[HISS] trigonal Nb2Ru (#164): elastic stiffness c33 = 369.8 GPa, elastic stiffness c44 = 143.4 GPa, Voigt-Reuss-Hill Poisson ratio ν_VRH = 0.302, speed of sound (longitudinal, polycrystalline) = 6.371 km s⁻¹, aggregate shear-wave velocity VS = 3.390 km s⁻¹, ΘD (elastic) = 447.0 K
[DFT (PBEsol)] tetragonal Sc2HfInC (#123): elastic stiffness c33 = 307.5 GPa, elastic stiffness c44 = 87.17 GPa, orientationally averaged unscreened plasma frequency = 3.100 eV, ħω_p,ab = 2.935 eV, c-axis Drude plasma frequency = 3.407 eV, directionally averaged resistivity–mean free path product = 20.87 10⁻¹⁶ Ω m²
[DFT (PBEsol)] tetragonal Zr3Sc3Ru2Pd4 (#139): elastic stiffness c33 = 199.9 GPa, elastic stiffness c44 = 55.39 GPa, Voigt-Reuss-Hill Poisson ratio ν_VRH = 0.347, speed of sound (longitudinal, polycrystalline) = 5.148 km s⁻¹, aggregate shear-wave velocity VS = 2.494 km s⁻¹, ΘD (elastic) = 322.6 K
[HSE06+D3(BJ)] Pt3TeSSe4 (P3m1) (remark: doubtful: it relaxed to a cell whose proportions differ from the given one's by over 8%): elastic stiffness c33 = 64.43 GPa, elastic stiffness c44 = 62.41 GPa, Voigt-Reuss-Hill Poisson ratio ν_VRH = 0.226
[r2SCAN meta-GGA] hexagonal LaCdSi (#194): elastic stiffness c33 = 93.25 GPa, elastic stiffness c44 = 48.61 GPa, Voigt-Reuss-Hill Poisson ratio ν_VRH = 0.228, speed of sound (longitudinal, polycrystalline) = 4.676 km s⁻¹, aggregate shear-wave velocity VS = 2.775 km s⁻¹, ΘD (elastic) = 312.4 K
[DFT (PBEsol)] hexagonal Mg4PtCuGe2 (#187): elastic stiffness c33 = 116.4 GPa, elastic stiffness c44 = 36.91 GPa, Voigt-Reuss-Hill Poisson ratio ν_VRH = 0.312, speed of sound (longitudinal, polycrystalline) = 4.553 km s⁻¹, aggregate shear-wave velocity VS = 2.382 km s⁻¹, ΘD (elastic) = 305.8 K
[optPBE-vdW] tetragonal ZrTiPd (#129): elastic stiffness c33 = 152.9 GPa, elastic stiffness c44 = 67.13 GPa, Voigt-Reuss-Hill Poisson ratio ν_VRH = 0.339, speed of sound (longitudinal, polycrystalline) = 5.080 km s⁻¹, aggregate shear-wave velocity VS = 2.509 km s⁻¹, ΘD (elastic) = 318.3 K
[HISS] Fr2MoOBr5 (I4mm): elastic stiffness c33 = 14.62 GPa, elastic stiffness c44 = 5.82 GPa, largest atomic spin magnetic moment = 0.492 μ_B, Voigt-Reuss-Hill Poisson ratio ν_VRH = 0.266, speed of sound (longitudinal, polycrystalline) = 1.746 km s⁻¹, aggregate shear-wave velocity VS = 0.986 km s⁻¹
[r2SCAN meta-GGA] BaSr2Te3 (P-3m1): elastic stiffness c33 = 53.41 GPa, elastic stiffness c44 = 27.59 GPa, Voigt-Reuss-Hill Poisson ratio ν_VRH = 0.244, speed of sound (longitudinal, polycrystalline) = 3.548 km s⁻¹, aggregate shear-wave velocity VS = 2.064 km s⁻¹, ΘD (elastic) = 199.7 K
[DFT (PBEsol)] tetragonal TaMo5Pt2 (#115): elastic stiffness c33 = 466.4 GPa, elastic stiffness c44 = 64.72 GPa, Voigt-Reuss-Hill Poisson ratio ν_VRH = 0.340, speed of sound (longitudinal, polycrystalline) = 5.367 km s⁻¹, aggregate shear-wave velocity VS = 2.640 km s⁻¹, ΘD (elastic) = 353.8 K
[DFT (PBEsol)] tetragonal NaGaSe2 (#140): elastic stiffness c33 = 103.6 GPa, elastic stiffness c44 = 13.16 GPa, highest phonon frequency at q = 0 for the cell used in the calculation = 276.5 cm^-1, Voigt-Reuss-Hill Poisson ratio ν_VRH = 0.294
[r2SCAN meta-GGA] trigonal Mg2CdO3 (#164): elastic stiffness c33 = 324.0 GPa, elastic stiffness c44 = 80.67 GPa, Voigt-Reuss-Hill Poisson ratio ν_VRH = 0.260, speed of sound (longitudinal, polycrystalline) = 7.168 km s⁻¹, aggregate shear-wave velocity VS = 4.080 km s⁻¹, ΘD (elastic) = 615.7 K